First-principles data

| Crystal | Space group | Functional | Result |
|---|---|---|---|
| orthorhombic ScTaCo<sub>2</sub>Sb<sub>2</sub> | No. 31 | DFT-r2SCAN | elastic constant (C44) 79.6 GPa; elastic constant (C55) 78.8 GPa; elastic constant (C66) 103 GPa |
| BaAg2SiS4 | I222 | DFT-r2SCAN | elastic constant (C44) 19.3 GPa; elastic constant (C55) 19.8 GPa; elastic constant (C66) 26.7 GPa |
| InAl2P3 | Cc | DFT-r2SCAN | elastic constant (C46) -13.6 GPa |
| trigonal LiMgAlF<sub>6</sub> | No. 150 | DFT-r2SCAN | elastic constant (C11) 159 GPa; elastic constant (C12) 53.7 GPa; elastic constant (C13) 56.8 GPa; elastic constant (C33) 129 GPa; elastic constant (C44) 55.2 GPa; elastic constant (C14) 8.2 GPa |
| orthorhombic Cu<sub>3</sub>VSe<sub>2</sub>S<sub>2</sub> | No. 35 | DFT-r2SCAN | elastic constant (C11) 83.0 GPa; elastic constant (C12) 33.3 GPa; elastic constant (C13) 20.0 GPa; elastic constant (C22) 74.1 GPa; elastic constant (C23) 20.2 GPa; elastic constant (C33) 88.6 GPa |
| monoclinic KLaGeS<sub>4</sub> | No. 4 | r2SCAN+rVV10 and r2SCAN | elastic constant (C46) -0.5 GPa |
| rhombohedral NiSc<sub>2</sub>TiO<sub>6</sub> | No. 146 | r2SCAN+U and HSE06 | elastic constant (C11) 327 GPa; elastic constant (C12) 165 GPa; elastic constant (C13) 119 GPa; elastic constant (C33) 261 GPa; elastic constant (C44) 87.3 GPa; elastic constant (C14) 7.0 GPa |
| orthorhombic LaBSe<sub>3</sub> | No. 33 | DFT-r2SCAN | elastic constant (C44) 33.1 GPa; elastic constant (C55) 28.5 GPa; elastic constant (C66) 22.0 GPa |
| hexagonal Mg<sub>2</sub>Co<sub>3</sub>O<sub>8</sub> | No. 186 | r2SCAN+U and HSE06 | elastic constant (C11) 320 GPa; elastic constant (C12) 130 GPa; elastic constant (C13) 105 GPa; elastic constant (C33) 209 GPa; elastic constant (C44) 53.4 GPa |
| monoclinic CBTS | No. 5 | DFT-r2SCAN | elastic constant (C11) 68.0 GPa; elastic constant (C12) 41.7 GPa; elastic constant (C13) 22.1 GPa; elastic constant (C22) 94.6 GPa; elastic constant (C23) 21.4 GPa; elastic constant (C33) 45.5 GPa |
| wurtzite-stannite Cu2ZnGeS4 | Pmn21 | DFT-r2SCAN | elastic constant (C44) 31.6 GPa; elastic constant (C55) 31.1 GPa; elastic constant (C66) 34.9 GPa |
| rhombohedral ZnIn<sub>2</sub>TiO<sub>6</sub> | No. 146 | DFT-r2SCAN | elastic constant (C15) 4.7 GPa |
| Li2TeO4 | P4122 | DFT-r2SCAN | elastic constant (C11) 140 GPa; elastic constant (C12) 37.8 GPa; elastic constant (C13) 52.6 GPa; elastic constant (C33) 112 GPa; elastic constant (C44) 60.6 GPa; elastic constant (C66) 34.2 GPa |
| orthorhombic Ba<sub>2</sub>YGaTe<sub>5</sub> | No. 36 | r2SCAN+rVV10 and r2SCAN | elastic constant (C44) 11.1 GPa; elastic constant (C55) 31.7 GPa; elastic constant (C66) 20.4 GPa |
| orthorhombic Zr<sub>3</sub>WN<sub>6</sub> | No. 36 | DFT-r2SCAN | elastic constant (C11) 385 GPa; elastic constant (C12) 94.4 GPa; elastic constant (C13) 105 GPa; elastic constant (C22) 290 GPa; elastic constant (C23) 107 GPa; elastic constant (C33) 437 GPa |
| chalcopyrite Ga<sub>0.5</sub>Al<sub>0.5</sub>N | - | DFT-r2SCAN | elastic constant (C11) 296 GPa; elastic constant (C12) 158 GPa; elastic constant (C13) 158 GPa; elastic constant (C33) 298 GPa; elastic constant (C44) 177 GPa; elastic constant (C66) 176 GPa |